Calculated properties

At the ωB97M-V/SMD//B3LYP-D4 level, the aqueous cleavage of the Ge-H bond of Ge(GeH3)F2-H (a cluster model of germanium) by F⁻ (3 further explicit waters, etchant at 1 mol/L, associative path) (remark: this method missed its lab check) shows a ΔG(separated reactants → reactant complex) at 25 °C of 33.5 kJ mol⁻¹, a Gibbs free energy of the first intermediate (adduct) relative to the separated reactants at 25 °C of 4.0 kJ mol⁻¹, a ΔG‡(TS2) with respect to the separated reactants for Ge–O bond formation at 25 °C of 61.3 kJ mol⁻¹, a second-intermediate free energy referenced to the free reactants (adduct, 25 °C) of 57.2 kJ mol⁻¹, a Gibbs energy of the third transition state relative to the separated reactants (Ge-H breaks and 3 H transfers, 25 °C) of 142.5 kJ/mol and a ΔG of the product complex vs. separated reactants (25 °C) of -24.0 kJ mol⁻¹.
According to PBE0-D3(BJ)/SMD//B3LYP-D4, the aqueous cleavage of the Si-Ge bond of Si(GeH3)(OH)2-GeH3 (a cluster model of SiGe) by water (helped by F⁻) (3 further explicit waters, etchant at 1 mol/L, direct path with no adduct) (remark: this method missed its lab check) has a ΔG(separated reactants → reactant complex) at 25 °C of 8.7 kJ mol⁻¹, a free energy of TS1 with respect to the isolated reactants at 25 °C (Si–O bond forming, Si–Ge bond breaking, hydrogen transfer) of 62.4 kJ mol⁻¹, a relative Gibbs energy ΔG of the intermediate (bond cleaved, incoming group bound to the central atom, 25 °C, separated reactants as zero) of 25.0 kJ mol⁻¹, a G(TS2) − G(separated reactants) for H transfer at 25 °C of 25.8 kJ mol⁻¹ and a ΔG of the product complex vs. separated reactants (25 °C) of -73.1 kJ mol⁻¹.
At the r2SCAN-D4/SMD//B3LYP-D4 level, the aqueous oxidation of the Ge-Si bond of GeH(GeH3)2-SiH3 (a cluster model of SiGe) by peracetic acid (3 further explicit waters, etchant at 1 mol/L, one-step oxidation) (remark: this method missed its lab check) shows a ΔG(separated reactants → reactant complex) at 25 °C of 22.4 kJ mol⁻¹, a Gibbs energy of the transition state relative to the separated reactants (Ge-O forms, Si-O forms, Ge-Si breaks, O-O breaks and 4 H transfers, 25 °C) of 69.8 kJ/mol and a ΔG of the product complex vs. separated reactants (25 °C) of -382.3 kJ mol⁻¹.
According to PBE0-D3(BJ)/SMD//B3LYP-D4, the oxidative attack of aqueous H2O2 on the Si–C bond of the Si(OSiH3)3-CH3 cluster used to model a low-κ organosilicate (3 further explicit waters, etchant at 1 mol/L, multistep oxidation) (remark: this method missed its lab check) has a ΔG(separated reactants → reactant complex) at 25 °C of 30.9 kJ mol⁻¹, a free energy ΔG of the reaction intermediate referenced to infinitely separated reactants (adduct, 25 °C) of 107.3 kJ mol⁻¹, a Gibbs energy of the second transition state relative to the separated reactants (C-O forms, Si-C breaks and O-O breaks, 25 °C) of 164.5 kJ/mol and a ΔG of the product complex vs. separated reactants (25 °C) of -305.4 kJ mol⁻¹.
According to PBE0-D3(BJ)/SMD//B3LYP-D4, the aqueous reaction Hf(OH)3-NHHf(OH)3 + F⁻ (Hf–N cleavage, cluster model of an oxidized Hf nitride surface) (3 further explicit waters, etchant at 1 mol/L, a path on which the metal first binds the new group) (remark: this method missed its lab check; includes the metal's uptake of water; the metal may hold too few waters; forms with a further bridge, which can be much lower, were left out) has a ΔG(separated reactants → reactant complex) at 25 °C of -111.3 kJ mol⁻¹, a G(TS1) − G(separated reactants) for Hf–F bond formation with H transfer at 25 °C of -101.2 kJ mol⁻¹, a Gibbs free energy of the intermediate (bond intact, new non-water ligand on the metal) relative to the separated reactants at 25 °C of -164.1 kJ mol⁻¹, a ΔG_TS2 relative to the free reactants (Hf-N breaking, T = 25 °C) of -89.4 kJ mol⁻¹ and a ΔG of the product complex vs. separated reactants (25 °C) of -195.5 kJ mol⁻¹.
At the PBE0-D3(BJ)/SMD//B3LYP-D4 level, H2PO4⁻-mediated Hf–O bond scission in the HfO2 model cluster Hf(OH)3-OHf(OH)3 in water (3 further explicit waters, etchant at 1 mol/L, a path on which the metal first binds the new group) (remark: this method missed its lab check; includes the metal's uptake of water; the metal may hold too few waters; forms with a further bridge, which can be much lower, were left out) shows a ΔG(separated reactants → reactant complex) at 25 °C of -48.8 kJ mol⁻¹, a Gibbs free energy of the first intermediate (bond intact, new non-water ligand on the metal) relative to the separated reactants at 25 °C of -63.2 kJ mol⁻¹, a G(INT2) − G(separated reactants) at 25 °C (bond intact, new non-aqua ligand on the metal) of -112.6 kJ mol⁻¹, a relative free energy of TS3 (2 H transfers, 25 °C, isolated reactants = 0) of -62.8 kJ mol⁻¹, an IM3 free energy (ΔG) measured from the separate reactants at 25 °C with a new group other than water attached to the metal before bond cleavage of -97.0 kJ mol⁻¹ and a Gibbs free energy change at 25 °C on going from the separated reactants to transition state 4 (breaking of the Hf-O bond) of -46.9 kJ mol⁻¹.
According to LC-ωPBE-D3(BJ)/SMD//B3LYP-D4, aqueous-phase scission of the silicon–oxygen bond in Si(OH)3-OSiH3 (a molecular model for SiO2) by HF (4 further explicit waters, etchant at 1 mol/L, associative path) (remark: this method missed its lab check) has a ΔG(separated reactants → reactant complex) at 25 °C of 25.1 kJ mol⁻¹, an activation free energy from the separated reactants to the first transition state (Si–F bond formation) at 25 °C of 60.3 kJ mol⁻¹, a Gibbs free energy of the first intermediate (adduct) relative to the separated reactants at 25 °C of 43.9 kJ mol⁻¹, a second-intermediate free energy referenced to the free reactants (adduct, 25 °C) of 43.7 kJ mol⁻¹ and a ΔG of the product complex vs. separated reactants (25 °C) of 19.3 kJ mol⁻¹.
At the PBE0-D3(BJ)/SMD//B3LYP-D4 level, the aqueous cleavage of the Ge-N bond of Ge(OH)3-NHGeH3 (a cluster model of germanium oxynitride) by HF2⁻ (3 further explicit waters, etchant at 1 mol/L, associative path) (remark: this method missed its lab check) shows a ΔG(separated reactants → reactant complex) at 25 °C of 10.7 kJ mol⁻¹, an activation free energy from the separated reactants to the first transition state (Ge–F bond formation) at 25 °C of 27.4 kJ mol⁻¹, a Gibbs free energy of the first intermediate (adduct) relative to the separated reactants at 25 °C of -16.0 kJ mol⁻¹, a ΔG‡(TS2) with respect to the separated reactants for Ge–F bond formation at 25 °C of 15.9 kJ mol⁻¹, a second-intermediate free energy referenced to the free reactants (adduct, 25 °C) of -10.4 kJ mol⁻¹ and a ΔG(separated reactants → Ge-N cleavage TS3) at 25 °C of 22.9 kJ mol⁻¹.
At the PBE0-D3(BJ)/SMD//B3LYP-D4 level, Ge–H bond rupture by H2O attack on the Ge model cluster GeH(GeH3)2–H in liquid water (3 further explicit waters, in pure water, direct path with no adduct) (remark: this method missed its lab check) shows a ΔG(separated reactants → reactant complex) at 25 °C of 20.3 kJ mol⁻¹, a ΔG‡ vs. separated reactants (Ge–O formation, Ge–H cleavage, 4 H transfers, 25 °C) of 177.6 kJ mol⁻¹ and a ΔG of the product complex vs. separated reactants (25 °C) of 25.1 kJ mol⁻¹.
At the LC-ωPBE-D3(BJ)/SMD//B3LYP-D4 level, OH⁻-mediated Ge–Si bond scission in the SiGe model cluster GeH(GeH3)2-SiH3 in water (3 further explicit waters, etchant at 1 mol/L, direct path with no adduct) (remark: this method missed its lab check) shows a ΔG(separated reactants → reactant complex) at 25 °C of 32.7 kJ mol⁻¹, a relative Gibbs energy ΔG of the intermediate (bond cleaved, incoming group bound to the central atom, 25 °C, separated reactants as zero) of 128.0 kJ mol⁻¹, a G(TS2) − G(separated reactants) for H transfer at 25 °C of 136.3 kJ mol⁻¹ and a ΔG of the product complex vs. separated reactants (25 °C) of 35.0 kJ mol⁻¹.
According to ωB97M-V/SMD//B3LYP-D4, Si–Ge bond oxidation by peracetic acid in water (SiH(SiH3)2–GeH3 cluster model of SiGe) (3 further explicit waters, etchant at 1 mol/L, one-step oxidation) (remark: this method missed its lab check) has a ΔG(separated reactants → reactant complex) at 25 °C of 21.9 kJ mol⁻¹, a Gibbs energy of the transition state relative to the separated reactants (Si-O forms, Ge-O forms, Si-Ge breaks, O-O breaks and 2 H transfers, 25 °C) of 126.2 kJ/mol and a ΔG of the product complex vs. separated reactants (25 °C) of -389.5 kJ mol⁻¹.
According to ωB97M-V/SMD//B3LYP-D4, combined attack by HF(aq) and H3O⁺(aq) on the SiON model cluster Si(NH2)(OH)2-OSiH3 with rupture of the Si–O bond (3 further explicit waters, etchant at 1 mol/L, its parts already together, associative path) (remark: this method missed its lab check) has a ΔG(separated reactants → reactant complex) at 25 °C of -22.1 kJ mol⁻¹, an activation free energy from the separated reactants to the first transition state (Si–F bond formation) at 25 °C of -5.6 kJ mol⁻¹, a free energy ΔG of the reaction intermediate referenced to infinitely separated reactants (adduct, 25 °C) of -56.8 kJ mol⁻¹, a ΔG(TS2, Si–O cleavage + H transfer) vs. separated reactants at 25 °C of -12.7 kJ mol⁻¹ and a ΔG of the product complex vs. separated reactants (25 °C) of -33.2 kJ mol⁻¹.